Q: What does GGA-PBEsol give for a (112̄0) slab of TiAuAl (~9 Å thick, outermost Al replaced by Ga)?
A: The work function is 4.68 eV.